Nb3V3Sn2 (No. 25); r2SCAN; magnetisation μ0M 0.015 T; spin polarisation at the Fermi level 6 %